We ran r2SCAN meta-GGA on a film of Ag3Sb on Si (001) and found that its interfacial energy γ is 0.71 J/m^2.
When a film of CoSi on diamond (110) is calculated with r2SCAN meta-GGA, the interfacial energy γ is 4.51 J/m^2.
When a film of WN on 6H-SiC (0001) is calculated with r2SCAN meta-GGA, the interfacial energy γ is 0.35 J/m^2.
When Mo on AlSb(110) is calculated with r2SCAN meta-GGA, the interfacial energy γ is 1.16 J/m^2.
We ran r2SCAN meta-GGA on V3Pd on BP(001) and found that its interfacial energy γ is 0.96 J/m^2.
When TaC on O-terminated diamond(001) is calculated with r2SCAN meta-GGA, the interfacial energy γ is -0.94 J/m^2.
When a film of Ni3Si on Si (110) is calculated with r2SCAN meta-GGA, the interfacial energy γ is 0.65 J/m^2.
When Mo3Ga on Si(110) is calculated with r2SCAN meta-GGA, the interfacial energy γ is 1.04 J/m^2.
We ran r2SCAN meta-GGA on a film of WC on c-BN (001) and found that its interfacial energy γ is 4.35 J/m^2.
When a film of YB2 on BAs (001) is calculated with r2SCAN meta-GGA, the interfacial energy γ is 1.16 J/m^2.
When a film of PtSi on CdZnTe2 (001) is calculated with r2SCAN meta-GGA, the interfacial energy γ is 0.64 J/m^2.
When CoSn2 on c-BN(110) is calculated with r2SCAN meta-GGA, the interfacial energy γ is 3.43 J/m^2.
We ran r2SCAN meta-GGA on a film of TiAl on CdZnTe2 (001) and found that its interfacial energy γ is 0.68 J/m^2.
When a film of ScAs on CdS (0001) is calculated with r2SCAN meta-GGA, the interfacial energy γ is -1.25 J/m^2.
We ran r2SCAN meta-GGA on a film of Ni2Si on N-terminated diamond (001) and found that its interfacial energy γ is 3.69 J/m^2.
We ran r2SCAN meta-GGA on a film of Cu3Se2 on 3C-SiC (110) and found that its interfacial energy γ is 1.92 J/m^2.
We ran r2SCAN meta-GGA on LaIr2 on SiGe(001) and found that its interfacial energy γ is -0.33 J/m^2.
When a film of Ir2P on ZnO (0001) is calculated with r2SCAN meta-GGA, the interfacial energy γ is 0.85 J/m^2.
We ran r2SCAN meta-GGA on a film of Ti3Pt on CdTe (001) and found that its interfacial energy γ is 0.44 J/m^2.
When a film of Mo on 6H-SiC (0001) is calculated with r2SCAN meta-GGA, the interfacial energy γ is 1.85 J/m^2.
When a film of Nb3Se4 on ZnO (10-10) is calculated with r2SCAN meta-GGA, the interfacial energy γ is 0.86 J/m^2.
When Zr3Si2 on Ge(111) is calculated with r2SCAN meta-GGA, the interfacial energy γ is 0.14 J/m^2.
We ran r2SCAN meta-GGA on a film of Ag3In on AlGaN2 (0001) and found that its interfacial energy γ is 1.12 J/m^2.
We ran r2SCAN meta-GGA on a film of NbZn3 on InGaP2 (001) and found that its interfacial energy γ is 0.83 J/m^2.
We ran r2SCAN meta-GGA on a film of TaB on Si (110) and found that its interfacial energy γ is 1.65 J/m^2.
We ran r2SCAN meta-GGA on a film of AuSn on CdS (10-10) and found that its interfacial energy γ is 0.53 J/m^2.
We ran r2SCAN meta-GGA on a film of ScPd3 on AlN (0001) and found that its interfacial energy γ is 1.63 J/m^2.
When a film of VSi2 on GaAs (001) is calculated with r2SCAN meta-GGA, the interfacial energy γ is 1.68 J/m^2.
When Ni3Sn4 on Si(110) is calculated with r2SCAN meta-GGA, the interfacial energy γ is 0.45 J/m^2.
When Er3Si5 on Si(001), with segregated Pt is calculated with r2SCAN meta-GGA, the interfacial energy γ is 0.32 J/m^2.
We ran r2SCAN meta-GGA on a film of Rh2Si on Si (001), with segregated Y and found that its interfacial energy γ is -0.06 J/m^2.
When ZrZn on H-terminated diamond(001) is calculated with r2SCAN meta-GGA, the interfacial energy γ is 1.62 J/m^2.